DFT results

| crystal | space group | system | measured | theory | remark | vacuum work function [eV] |
|---|---|---|---|---|---|---|
| HfTa₂NbN₄ | P3m1 | (112̄0)-oriented surface, 4.5-Å-thick slab | - | DFT (PBEsol) | - | 4.1 |
| LaPdAuGe₂ | P4/nmm | (100)-oriented surface, 4.4-Å-thick slab | - | hybrid DFT (HSE06) | - | 4.2 |
| YZrZn₂ | Fm3̄m | (110)-oriented surface, 9.6-Å-thick slab | - | DFT (r2SCAN) | - | 3.7 |
| LaCuNiGe2 | I-4m2 | (100) surface, 6.3 Å film | - | DFT (r2SCAN) | - | 3.9 |
| YPtSn | P6̄2m | (101̄0)-oriented surface, 6.4-Å-thick slab | - | hybrid DFT (HSE06) | - | 3.3 |
| TiAuAl | - | (112̄0) thin film, thickness: approx. 11 Å | - | HISS | - | 4.7 |
| alpha-cerium dicarbide | - | (110)-oriented surface, 10.5-Å-thick slab | CeC2 (I4/mmm): work function 2.49 eV | hybrid DFT (HSE06) | - | 2.3 |
| Ta₃Nb₂VC₆ | C2/m | (010)-oriented surface, 4.7-Å-thick slab | - | r2SCAN+SOC | - | 4.1 |
| TaRuSi | Pnma | (010)-oriented surface, 7.7-Å-thick slab | - | r2SCAN+SOC | - | 4.7 |
| Mg₂Sc₂Zr | - | (001) thin film, slab thickness of about 11 Å, indexed in the ordered cell, Mg atoms nearest the surface replaced with Ag | - | MVS | - | 3.9 |
| ZrPdSn | P63/mmc | (10-10) surface, 12.1 Å film | - | DFT (r2SCAN) | - | 4.8 |
| Ca2CuO2Cl2 | I4/mmm | (100) surface, 3.8 Å film | - | hybrid DFT (HSE06) | doubtful | 5.3 |